At the HSE06 level, tetragonal ordered MgSn₀.₅Si₀.₅As₂ in #82 shows a calculated least direct gap of 1.90 eV and a calculated band gap with spin-orbit coupling of 1.82 eV.
According to HSE06, cubic Rb₃SbSe₃ in #198 has a calculated least direct gap of 3.17 eV and a calculated band gap with spin-orbit coupling of 3.04 eV.